Simulation summary

unfunctionalized RuAl(110), ordered monolayer of the carboxylic acid C12H24O3 (R-COOH → RCOO* + ½ H2, R = 11-hydroxyundecyl), 3.99 molecules/nm², 1 per cell
functional: r2SCAN+rVV10 on rev-vdW-DF2 geometries
remark: not checked against measurements; r2SCAN+rVV10's magnetism here may be an artefact
energy of reaction per attached molecule starting from the unfunctionalised substrate and the gas (negative if downhill): -2.30 eV
work function of the bare surface: 4.81 eV

pristine Au(111), ordered monolayer of the carboxylic acid C7H5F9O2 (R-COOH → RCOO* + ½ H2, R = 1H,1H,2H,2H-perfluorohexyl), 3.43 molecules/nm², 1 per cell
functional: BEEF-vdW on rev-vdW-DF2 geometries
remark: not checked against measurements; without the herringbone reconstruction
energy of reaction per attached molecule starting from the unfunctionalised substrate and the gas (negative if downhill): 0.04 eV
work function of the bare surface: 5.37 eV

bare rutile SnO2(110), ordered monolayer of the carboxylic acid C12H24O3 (R-COOH → RCOO* + H*, R = 11-hydroxyundecyl, H* on a surface anion), 3.11 molecules/nm², 2 per cell
functional: r2SCAN+rVV10 on rev-vdW-DF2 geometries
remark: not checked against measurements; sensitive to the slab's thickness
energy of reaction per attached molecule starting from the unfunctionalised substrate and the gas (negative if downhill): -3.56 eV

pristine Ir(111), ordered monolayer of the carboxylic acid C7H5F9O2 (R-COOH → RCOO* + ½ H2, R = 1H,1H,2H,2H-perfluorohexyl), 2.24 molecules/nm², 1 per cell
functional: rev-vdW-DF2
remark: not checked against measurements; a thicker slab probably binds a little more strongly
energy of reaction per attached molecule starting from the unfunctionalised substrate and the gas (negative if downhill): -1.13 eV
reaction energy per unit area relative to the uncoated surface and gas-phase molecules (negative = favorable): -2.5 eV/nm²

unfunctionalized TiN(100), ordered monolayer of the phosphonic acid C11H23O3P (R-PO(OH)2 → RPO3H* + ½ H2, R = undec-10-enyl), 3.74 molecules/nm², 1 per cell
functional: optB88-vdW on rev-vdW-DF2 geometries
remark: not checked against measurements
energy of reaction per attached molecule starting from the unfunctionalised substrate and the gas (negative if downhill): -4.44 eV

unfunctionalized RuO2(110), ordered monolayer of the sulfonic acid C4H10O3S (R-SO3H → RSO3* + H*, R = butyl, H* on a surface anion), 3.4 molecules/nm², 2 per cell
functional: optB88-vdW on rev-vdW-DF2 geometries
remark: not checked against measurements; r2SCAN+rVV10's magnetism here may be an artefact; without spin, though the layer may be magnetic
energy of reaction per attached molecule starting from the unfunctionalised substrate and the gas (negative if downhill): -3.09 eV

bare MgO(100), ordered monolayer of the thiol C10H5F17S (R-SH → RS* + H*, R = 1H,1H,2H,2H-perfluorodecyl, H* on a surface anion), 2.84 molecules per nm², 1 per cell
functional: BEEF-vdW on rev-vdW-DF2 geometries
remark: not checked against measurements; protons moved, so the layer isn't quite the equation's product
energy of reaction per attached molecule starting from the unfunctionalised substrate and the gas (negative if downhill): -1.16 eV

unfunctionalized GaN(10-10), ordered monolayer of the carboxylic acid C7HF5O2 (R-COOH → RCOO* + H*, R = pentafluorophenyl, H* on a surface anion), 2.43 molecules/nm², 2 per cell
functional: r2SCAN+rVV10 on rev-vdW-DF2 geometries
remark: not checked against measurements
energy of reaction per attached molecule starting from the unfunctionalised substrate and the gas (negative if downhill): -4.17 eV

pristine Rh(111), ordered monolayer of the phosphonic acid C7H9O3P (R-PO(OH)2 → RPO3H* + ½ H2, R = benzyl), 4.02 molecules/nm², 2 per cell
functional: BEEF-vdW on rev-vdW-DF2 geometries
remark: not checked against measurements
energy of reaction per attached molecule starting from the unfunctionalised substrate and the gas (negative if downhill): -1.19 eV
work function of the bare surface: 5.36 eV

pristine Al(111), ordered monolayer of the thiol C4H10S (R-SH → RS* + ½ H2, R = butyl), 4.84 molecules/nm², 1 per cell
functional: BEEF-vdW on rev-vdW-DF2 geometries
remark: not checked against measurements; a thicker slab binds a little more weakly
energy of reaction per attached molecule starting from the unfunctionalised substrate and the gas (negative if downhill): -1.16 eV

pristine Pt(111), ordered monolayer of the phosphonic acid C18H39O3P (R-PO(OH)2 → RPO3H* + ½ H2, R = octadecyl), 4.28 molecules/nm², 2 per cell
functional: r2SCAN+rVV10 on rev-vdW-DF2 geometries
remark: not checked against measurements
energy of reaction per attached molecule starting from the unfunctionalised substrate and the gas (negative if downhill): -2.38 eV
work function of the bare surface: 5.84 eV

bare wurtzite ZnO(10-10), ordered monolayer of the carboxylic acid C7H5F9O2 (R-COOH → RCOO* + H*, R = 1H,1H,2H,2H-perfluorohexyl, H* on a surface anion), 2.98 molecules/nm², 1 per cell
functional: optB88-vdW on rev-vdW-DF2 geometries
remark: not checked against measurements
energy of reaction per attached molecule starting from the unfunctionalised substrate and the gas (negative if downhill): -3.22 eV

unfunctionalized ZrN(100), ordered monolayer of the phosphonic acid C12H27O3P (R-PO(OH)2 → RPO3H* + ½ H2, R = dodecyl), 3.82 molecules/nm², 2 per cell
functional: r2SCAN+rVV10 on rev-vdW-DF2 geometries
remark: not checked against measurements
energy of reaction per attached molecule starting from the unfunctionalised substrate and the gas (negative if downhill): -5.13 eV
work function of the bare surface: 2.28 eV

bare θ-TaN(0001), ending in Ta, ordered monolayer of the carboxylic acid C9H18O2 (R-COOH → RCOO* + ½ H2, R = octyl), 4.48 molecules per nm², 1 per cell
functional: rev-vdW-DF2
remark: not checked against measurements; the uncoated surface has a lower, rebuilt form; a carboxylate has bent over, and binds through its carbon too
energy of reaction per attached molecule starting from the unfunctionalised substrate and the gas (negative if downhill): -3.71 eV
reaction energy per unit area relative to the uncoated surface and gas-phase molecules (negative = favorable): -16.6 eV/nm²

bare tetragonal SrTiO3(001), TiO2-ended, ordered monolayer of the carboxylic acid C19H38O2 (R-COOH → RCOO* + H*, R = octadecyl, H* on a surface anion), 4.95 molecules/nm², 3 per cell
functional: rev-vdW-DF2
remark: not checked against measurements
energy of reaction per attached molecule starting from the unfunctionalised substrate and the gas (negative if downhill): -3.20 eV
reaction energy per unit area relative to the uncoated surface and gas-phase molecules (negative = favorable): -15.9 eV/nm²

pristine Cu(110), ordered monolayer of the phosphonic acid C10H6F17O3P (R-PO(OH)2 → RPO3H* + ½ H2, R = 1H,1H,2H,2H-perfluorodecyl), 3.19 molecules/nm², 2 per cell
functional: r2SCAN+rVV10 on rev-vdW-DF2 geometries
remark: not checked against measurements; a thicker slab binds a little more weakly
energy of reaction per attached molecule starting from the unfunctionalised substrate and the gas (negative if downhill): -3.11 eV